Computed values

We ran GGA-PBEsol on Co [Fm-3m, #225] (tensile loading in the [111] direction, uniaxial stress state) and found that its min. phonon freq. (7.5% tensile strain, small-supercell q-points, excl. Γ acoustic modes, imaginary if < 0) is 1.94 THz and its min. phonon freq. (10% tensile strain, small-supercell q-points, excl. Γ acoustic modes, imaginary if < 0) is 0.59 THz.
We ran r²SCAN+rVV10//rev-vdW-DF2 on the reaction Si2Cl6* → 2 SiCl3* on Ni/Si-terminated NiSi(010) (axes b < a < c) (remark: not checked against measurements) and found that its surface reaction energy ΔE, each adsorbate in its own cell is -1.90 eV.
We ran LAK on r²SCAN geometries on a Zn atom (bonded to 4 O; 2.10 Å from the defect) at an O vacancy with one H 3.9 Å away (charge -1; as H on metal; the missing O was bonded to 4 Zn; the metals nearest to the vacant site are Zn at 1.6 Å, Zn at 1.8 Å, Zn at 1.9 Å, Zn at 2.1 Å and Zn at 2.9 Å) in Ga-Zn-O in the amorphous phase (Ga:Zn at. ratio 1:2) (remark: such values missed their lab check; a learned potential made the glass; it may ionize in a larger cell; metals trap two of the electrons, and in HSE06 such forms are almost never as stable as charge +1) and found that its ⁶⁷Zn NMR quadrupolar coupling parameter C_Q is -19.9 MHz.
When the reaction Si-N + CH3OH → Si-OCH3 + H-N of one molecule with one Si-N bond in amorphous SiOCN network in which 11% of the atoms are hydrogen (simulation cell Si40O40N18C10H14) (one bond picked for low TS energy, r = 1.72 Å, attacked Si coordination: 1 O + 3 N, leaving N coordination: 1 H + 2 Si (116°, 116° to the bond)) is calculated with transition-state theory on r²SCAN+rVV10 (remark: not checked against measurements; the glass is a bond-switching model; may be several orders of magnitude too high; the attacked bond doesn't fully break; no tunnelling or back reaction), the common logarithm of the rate constant in s⁻¹ at T = 25 °C, given a molecule neighboring the bond is -3.4 and the log10 of the rate in s⁻¹, normalized per bond, at the equilibrium gas loading for 1 bar and 25 °C is -3.4.
When atomic H adsorbed on Al-terminated RuAl(100) precovered with 1.9 chd per nm² (1.61 nm² cell, chd: 1,3-cyclohexadiene) is calculated with rev-vdW-DF2 (remark: the program warned about an electronic state), the shortest adsorbate-to-substrate H–Ru bond distance is 1.67 Å.
When CH3CH(CH3)OH* → CH3CH(CH3)O* + H* on Ru(0001) precovered with 9.8 O/nm² (lateral cell area: 1.02 nm²) is calculated with rev-vdW-DF2 (remark: this method missed its lab check on clean surfaces' barriers; any barrier to entering the layer is left out), the apparent activation barrier, referenced to the gas-phase reactant is 0.05 eV.
We ran r²SCAN+rVV10 on the reaction CH3* + H* → CH4(g) (recombinative desorption) at two bonded surface atoms (C-CH3 and C-H) on otherwise H-covered diamond(110) (1.07 nm² cell) (remark: this method missed its lab check on barriers; a higher saddle may lie on the way; the saddle covers only part of the step) and found that its reaction barrier referenced to the starting point of the path is 2.89 eV and its energy barrier of the reverse surface reaction, from adsorbed products is 1.07 eV.
When the band of the rock of GeH3 bonded to Ge (2 modes per cell) at the reacting site after the step Ge2H6(g) → Ge2H5* + H* (at the two atoms of one dimer (bare Si and bare Si)) on otherwise H-covered Si(001)-2×1 (2.4 nm² cell) is calculated with rev-vdW-DF2 (remark: the product may have lower forms), the ω_harm (intensity-weighted mean) is 441 1/cm.
When the Si–O complex (Si_{Al}–O_{i}) in sapphire (Al2O3) (charge -3, atom: O with 4 Al at 1.77 to 2.02 Å and 3 O at 2.15 to 2.30 Å, part of the defect) is calculated with r²SCAN, the ground-state Bader charge of O is -1.65 e and the Δq_Bader(O) relative to the pristine bulk is 0.02 e.
When the gas-phase abstraction Rh(MeCp)(chd) + NH2 → Rh(cyclo[CH2CHCHCHCHCH])(MeCp) + NH3 (chd: 1,3-cyclohexadiene) is calculated with PBE0-D3(BJ)//ωB97X-D3(BJ) (remark: the same calculation in ωB97M-V missed its lab check on activation energies), the Δ‡H at 298 K (doublet PES, referenced to separated reactants) is -7.3 kJ mol⁻¹.
We ran r²SCAN on a hydroxyl's O at an O vacancy holding two H (charge +2) in In-Ga-O in the amorphous phase (In:Ga at. ratio 1:1) (remark: such values missed their lab check; a learned potential made the glass; some sites aren't minima in HSE06) and found that its mean absolute ¹⁷O NQCC (C_Q) of 8 oxygen sites is 6.11 MHz, its smallest absolute ¹⁷O quadrupole coupling constant C_Q among 8 sites is 5.15 MHz, its largest absolute ¹⁷O NQCC (C_Q) of 8 oxygen sites is 7.36 MHz and its 1σ spread in the magnitude of C_Q(¹⁷O) across 8 sites is 0.87 MHz.
When the reactant complex of the gas-phase protolysis SiBr3OH + H2O → SiBr2(OH)2 + HBr (singlet) is calculated with ωB97M-V//ωB97X-D3(BJ) (remark: not checked against measurements), the H − H(separated reactants) at 298 K is -31.6 kJ mol⁻¹.
When the P–F complex (P_{N}–F_{i}) in α-GaN (overall spin moment 0 μB when the defect charge is +1, 1 μB when it is 0) is calculated with HSE (remark: one charge is never the lowest (negative U)), the (+/0) level relative to the valence band maximum is 1.78 eV and the (+/0) level's depth below the conduction band minimum is 1.43 eV.
When antipolar orthorhombic (Pbca) ZrO2 with S on 6.25% of the anion sites (stress-free, Zr32O60S4 cell) is calculated with r²SCAN (remark: not checked against measurements), the short lattice constant of the pseudocubic cell is 5.095 Å, the middle pseudocubic lattice parameter is 5.155 Å and the pseudocubic long-axis length is 5.351 Å.
When HfO2 (polar orthorhombic Pca2₁) doped with Gd on 6.25% of the cation sublattice and charge-balanced by vacancies on 1.56% of O sites (in-plane lattice fixed to the polar phase's (111) plane at 0% biaxial strain, most stable orientation of this phase, one Hf30Gd2O63 special quasirandom structure) is calculated with HSE06 on r²SCAN+rVV10 geometries (remark: not checked against measurements), the energy relative to the polar orthorhombic Pca2_1 film is 0.0 meV per formula unit.
When vanadium on the Zr site in m-ZrO2 (overall spin moment 1 μB when the defect charge is +2, 0 μB when it is +1) is calculated with HISS (remark: the same atoms are lower as another defect; the host also self-traps holes; such values missed their lab check), the E_opt (vertical), hole photoionization to the valence band from charge +2 is 2.32 eV.
When Br on the N site in ordered Sc0.125Al0.875N [Cm, #8] (ordered-alloy cell, site 2a, Al coordination number 4, mean interatomic distance to these Al atoms 1.94 Å) is calculated with HSE (remark: not converged with the cell's size; a charge may not be stable; the host's gap may be too narrow), the (0/-) level relative to the valence band maximum is 5.33 eV and the (0/-) level's depth below the conduction band minimum is 0.02 eV.
When an O vacancy in amorphous In-Ga-Zn oxide (In:Ga:Zn = 2:1:2) (mean over samples) is calculated with HISS + transition-state theory with r²SCAN prefactors (remark: a learned potential made the glass; not checked against measurements), the lg(D / cm² s⁻¹) at 100 °C for q = +2 is -23.3.
We ran GGA-PBEsol on a single Zr adatom at a type-A step edge (square microfacet) of Ti(0001) and found that its d(Ti)_min at the bottom of the step is 2.66 Å and its magnitude of the Hirshfeld spin moment at the step's foot is 0.01 μB.
We ran PBEsol on r²SCAN+rVV10 geometries on a free-standing (011) film of 8 cation layers cut from polar orthorhombic (Pca21) Hf0.5Zr0.5O2 (polar axis c, Hf and Zr in alternate planes, with 3 × (O added as a peroxide) on each face per 37 Å² cell) (remark: not checked against measurements; includes the effect of the field from its faces' net charge; the bare film is only metastable) and found that its E_ads per O bound as peroxide (vs. bare film + O2, negative if favorable) is 0.318 eV.
We ran HSE06 on r²SCAN geometries on an O atom (bonded to 2 In and 1 Ga; 3.10 Å from the defect) at an O vacancy holding one H (charge +1; as H on metal; the missing O was bonded to 2 In and 2 Ga; nearest metals Ga at 1.9 Å, In at 2.3 Å, Ga at 2.5 Å, In at 2.8 Å and Ga at 3.6 Å) in amorphous oxide with a metal composition of In:Ga:Zn = 2:3:1 (remark: such values missed their lab check; a learned potential made the glass) and found that its NQCC C_Q for ¹⁷O is 5.06 MHz.
When an O atom (neighbours Ga at 1.82 Å (which has 4 O), Ga at 1.88 Å (4 O), In at 2.15 Å (5 O)) in amorphous oxide with a metal composition of In:Ga:Zn = 1:2:1 (pristine, quenched model 7, 1 eV broadening, energies calibrated against the measured ZnO peak) is calculated with r²SCAN with half a core hole (remark: such values missed their lab check; a learned potential made the glass), the oxygen K-edge photoabsorption onset (defined by σ reaching 0.25 Mb) is 532.35 eV, the O K-edge absorption centroid position in the 528–548 eV window is 539.10 eV, the O K-edge XAS peak position (1st of 4 peaks) is 533.7 eV, the energy of the 2nd of 4 peaks in the O K-edge XANES is 537.7 eV, the position of the 3rd of 4 oxygen K-edge X-ray absorption peaks is 540.1 eV and the energy of the 4th of 4 peaks in the oxygen K-edge X-ray absorption spectrum is 544.7 eV.
We ran ωB97M-V//ωB97X-D3(BJ) on gaseous Cr(CO)4(PH3)⁻ (anion of: tetracarbonyl(phosphine)chromium) and found that its spin multiplicity of the ground state is 2.
We ran PBEsol on HSE06 geometries on the Zr–Zr complex (Zr_{Y}–Zr_{Y}) in cubic Y2O3 [Ia-3, #206] (charge -1, spin 1/2, on the Y site with 6 O at a mean 2.28 Å and the Y site with 6 O at a mean 2.28 Å, about C1 symmetry, nucleus: Zr with 6 O at 2.10 to 2.81 Å, part of the defect, 3.49 Å from the atom with the most spin) and found that its spin density integrated over the atom's Voronoi cell is 0.013 electrons.